First-principles data

Formula, Theory, Remark, Reaction energy (each species adsorbed separately) [eV]
the reaction SiBrN(CH3)2* → N(CH3)2* + SiBr* on Si-terminated NbSi2(10-12), r²SCAN+rVV10//rev-vdW-DF2, not checked against measurements, -0.42